Simulation summary

1. bare Cu(100), surface Cu atom (bonded to 8 Cu, and to Cl and Si of the adsorbate; 0.1 Å above the adsorbate-free surface's top heavy atom; one of 2 alike) beside reacted SiHCl3 (split into Cl2HSi (on Cu) and Cl (on Cu)), coverage 0.99 per nm²: r2SCAN+rVV10 (remark: other products may be lower) shortest Cu–Cu bond length 2.48 Å, longest Cu–Cu bond length 2.65 Å, r(Cu_surf–Cl_ads) 2.49 Å, r(Cu_surf–Si_ads) 2.68 Å